Simulation summary

Bi2FeAlO6 [R3], -0.75% biaxial strain in the (0001) plane by PBE => out-of-plane strain ε_⊥ for the (0001) orientation 0.411 %